Simulation summary

Compound, Symmetry, System, Functional, Surface energy σ [J/m^2]
Pt2Ti4N3, P-3m1, (01-13) surface, GGA-PBEsol, 1.57